Computed values

compound & symmetry & case & functional & remark & result & expt. \\
\hline
HfZr$_2$NbO$_8$ & P$\bar{4}$m2 & at 8 GPa & PET-MAD-S 1.6 (machine-learned potential) & - & V/N 10.6 Å3/atom & - \\
NaCl-type YSe & - & -3% biaxial strain in the (001) plane & PBEsol & without LO-TO splitting & highest optical phonon frequency at Γ 254 cm-1 & - \\
Hf$_2$ZrNbO$_8$ & Pmm2 & +1.5% biaxial strain in the (001) plane, other dimensions held & PBE & - & total energy per atom referenced to zero strain 8.501 meV/atom; half-trace of the in-plane stress tensor (compression negative) 8.277 GPa & - \\
PdRuOs4 & Cmme & - & MACE-MPA-0 (machine-learned potential) & - & V/N 14.9 Å3/atom & - \\
Pb$_3$ZrSn$_2$O$_9$ & Cmmm & - & PBEsol & doubtful & hole effective mass (harmonic mean over directions) 1.734 m_0 & - \\
AsB$_3$O$_6$ & C2 & +3% uniaxial strain along [001] & PBEsol & - & hole effective mass (harmonic mean over directions) 2.395 m_0; total energy per atom referenced to zero strain 4.196 meV/atom; σ (uniaxial, tension positive) 4.409 GPa & - \\
PdNi$_3$ & P4/mmm & -2.4% uniaxial strain along [110] & MEAM (force field) & - & total energy per atom referenced to zero strain 2.928 meV/atom; σ (uniaxial, tension positive) -3.165 GPa & - \\
Ti$_2$V$_2$Ru$_3$Co$_5$ & P6$_3$/mmc & - & PBE & - & calculated k-mesh bandgap (can be wider than the actual bandgap, values under 0.1 eV given as 0) 0.00 eV & - \\
HfZrSi$_2$O$_8$ & I$\bar{4}$ & - & PBE & - & calculated electronic band gap 4.39 eV & - \\
ZnSiN2 & R3m & - & PET-MAD-S 1.6 (machine-learned potential) & - & VRH shear modulus G 98.51 GPa; Hill-averaged Young's modulus 251.2 GPa; elastic tensor component C$_{11}$ 347.9 GPa; elastic tensor component C$_{12}$ 112.5 GPa; elastic tensor component C$_{13}$ 95.45 GPa; elastic tensor component C$_{33}$ 369.6 GPa & - \\
KLi$_7$Mn$_2$O$_6$ & C2/m & - & r2SCAN & - & magnetization M 0.00 Bohr magnetons per atom & - \\
BaAu$_4$S$_6$ & R$\bar{3}$m & - & LDA & doubtful & density of states within about 0.4 eV of the Fermi energy 0.608 states/eV per atom & - \\
Ti$_2$TaCo$_6$Al$_3$ & Pmm2 & +0.5% biaxial strain in the (001) plane & EAM (force field) & - & V/N 13.9 Å3/atom & - \\
Nb2CN & Imm2 & +1.5% biaxial strain in the (001) plane, other dimensions held & SevenNet-0 (machine-learned potential) & - & total energy per atom referenced to zero strain 11.28 meV/atom; half-trace of the in-plane stress tensor (compression negative) 10.07 GPa & - \\
Bi$_2$Te$_3$ & R$\bar{3}$m & +2% biaxial strain in the (0001) plane & PBE+D3(BJ) & - & unit-cell edge length a 4.475 Å; c 29.60 Å; ρ$_{calc}$ 7.771 g/cm³; average distance from each atom to its closest neighbor 3.121 Å; d$_{min}$(Bi–first shell) 3.087 Å; maximum first-shell bond length around bismuth 3.258 Å & unstrained Bi2Te3 (R-3m): a = 4.383, c = 30.487 Å (293 K, maximum-melting composition, slightly Bi-rich); unstrained Bi2Te3 (tellurobismuthite, R-3m): density 7.74 g/cm³ \\
1T-VS$_2$ & P$\bar{3}$m1 & on the lattice of VSe2 & MS2 & - & calculated electronic band gap 0.00 eV & - \\
As$_2$Se$_3$ & C2/m & +2% uniaxial strain along [001] & LDA & doubtful: the k-points may have missed a band edge, or a crossing of bands & hole effective mass (harmonic mean over directions) 0.226 m_0 & - \\
Mo$_2$V$_2$S$_5$Se$_3$ & P3m1 & +1.6% uniaxial strain along [1-100] & PBE+D3(BJ) & - & unit-cell edge length a 3.229 Å; c 24.19 Å; ρ$_{calc}$ 5.305 g/cm³; average distance from each atom to its closest neighbor 2.402 Å; d$_{min}$(Mo–first shell) 2.397 Å; maximum first-shell bond length around molybdenum 2.534 Å & - \\
Cd$_3$Zn$_3$SSe$_5$ & P3m1 & - & PET-OMAD-S (machine-learned potential) & - & VRH shear modulus G 19.50 GPa; Hill-averaged Young's modulus 52.44 GPa; elastic tensor component C$_{11}$ 79.45 GPa; elastic tensor component C$_{12}$ 43.38 GPa; elastic tensor component C$_{13}$ 39.05 GPa; elastic tensor component C$_{33}$ 109.4 GPa & - \\
HfNiAl$_2$ & I4/mmm & at 4.5 GPa & PBE & - & V/N 15.2 Å3/atom & - \\
HfSSe & P21/m & +1.6% uniaxial strain along [001] & HSE06 & - & calculated minimum vertical band gap 1.472 eV & - \\
AuCu I & - & +0.5% biaxial strain in the (001) plane & r2SCAN & doubtful & mean Fermi speed 9.878 10⁵ m/s; total energy per atom referenced to zero strain 0.553 meV/atom & - \\
scheelite NaReO$_4$ & - & on the lattice of AgReO4 & PBE & - & elastic tensor component C$_{33}$ 44.91 GPa; elastic tensor component C$_{44}$ 8.82 GPa; Poisson's ratio (Hill) 0.347; polycrystalline P-wave velocity 2.524 km/s; polycrystalline transverse sound velocity 1.222 km/s; Debye temperature (elastic) 165.6 K & - \\
NbMo$_3$N$_4$ & P$\bar{6}$m2 & - & r2SCAN & - & V/N 10.2 Å3/atom & - \\